Task: estimate the r2SCAN+rVV10 result for the (100) surface of AgNiO2 (C2/m) (10.4 Å film).
Answer: largest spin moment on one atom 0.828 μB

Task: estimate the DFT-r2SCAN result for the (110) surface of TiMnIrGe (F4̄3m, #216) (4.2 Å film) (remark: doubtful).
Answer: largest spin moment on one atom 3.385 μB

Q: What does PBEsol+U+SOC give for Se substituting for Cl in Ag2ZnCl4 (I-4) (12.5% Se) (remark: doubtful: the cells may differ in a second way, such as a distortion that only some of them made, so their differences needn't come from the stated change)?
A: The largest spin moment on one atom is 0.376 μB.

Q: What does r2SCAN+D3(BJ) give for Ca₂VO₃ (Immm, #71)?
A: The largest spin moment on one atom is 2.335 μB.

Q: What does r2SCAN+D3(BJ)-ATM give for CaCuW₂O₈ (P1̄, #2)?
A: The largest spin moment on one atom is 0.684 μB.

Q: What does rVV10 give for α-CuP₂O₄H₄?
A: The largest spin moment on one atom is 0.660 μB.

Q: What does DFT-r2SCAN give for CsCrSe₂ (R3̄m, #166)?
A: The largest spin moment on one atom is 3.163 μB.

Task: estimate the rMS-RPBEl result for PuBr₃ (Cmcm, #63).
Answer: largest spin moment on one atom 5.098 μB

Q: What does DFT-HSE06 give for the (112̄0) surface of YIr₂O₆ (P3̄1m, #162) (5.2 Å film) (remark: not the ground state)?
A: The largest spin moment on one atom is 0.665 μB.

Q: What does DFT-HSE06 give for chromium substituting for scandium (Cr_{Sc}) in rock salt ScS (Fm3̄m, #225) (1 in 16)?
A: The largest spin moment on one atom is 4.120 μB.

Task: estimate the rVV10 result for a freestanding sheet of CuB₂C₈N₈ (C2/m, #12) (2 layers).
Answer: largest spin moment on one atom 0.699 μB

Q: What does DFT (LDA) give for a freestanding sheet of MnCoTe₂ (P4̄m2, #115) (1 layer) (remark: doubtful: the cells may be in different spin or electronic states, so their differences needn't come from the stated change)?
A: The largest spin moment on one atom is 2.570 μB.

Task: estimate the HISS result for the (001) surface of InCrO₃ (Pnma, #62) (7.7 Å film) (remark: not the ground state).
Answer: largest spin moment on one atom 2.595 μB

Task: estimate the DFT-r2SCAN result for Ag substituting for Sr in SrSnO3 (R-3c) (25% Ag) (remark: doubtful: the cells may differ in a second way, such as a distortion that only some of them made, so their differences needn't come from the stated change).
Answer: largest spin moment on one atom 0.368 μB

Q: What does HISS give for LaFeO3 (R-3c)?
A: The largest spin moment on one atom is 4.189 μB.
In the lab, LaFeO3 (Pnma) shows an ordered moment of 4.6 μB (for Fe).

Task: estimate the DFT-HSE06 result for a (010)-oriented film of MgOsO₄ (about 13 Å thick ({110} on the underlying tetragonal axes), with Se for the outermost O) (remark: doubtful: the result may have an error that comes from the set-up or the analysis).
Answer: largest spin moment on one atom 0.927 μB

Q: What does DFT-HSE06 give for KGdTe₂ (R3̄m, #166)?
A: The largest spin moment on one atom is 7.064 μB.

Q: What does DFT-PBEsol give for Ti₃Pt₂Zn (Pmma, #51) (remark: doubtful)?
A: The largest spin moment on one atom is 0.000 μB and the spin polarisation near the Fermi level is -1.82 %.

Q: What does GAM give for Na₃Cu₂SbO₆ (C2/m, #12) (remark: not the ground state)?
A: The largest spin moment on one atom is 0.532 μB.

Q: What does PBEsol+SOC give for ZnCrAlS₄ (Imma, #74)?
A: The largest spin moment on one atom is 2.851 μB and the largest orbital moment on one atom, in size is 0.022 μB.

Q: What does DFT-r2SCAN give for GdNbO4 (C2/c)?
A: The largest spin moment on one atom is 6.934 μB.

Q: What does r2SCAN+D4 give for Rb4Sr8Bi4O19F (Fmmm) (remark: doubtful: the moment doesn't fit the electron count, so bands are partly filled on this k-mesh)?
A: The largest spin moment on one atom is 0.074 μB.

Q: What does HSE03 give for a sheet of MgMoF6 (C2/m) (1 layer)?
A: The largest spin moment on one atom is 1.273 μB.

Task: estimate the vdW-DF-cx result for CrInSe₃ (Cmc2₁, #36).
Answer: largest spin moment on one atom 3.033 μB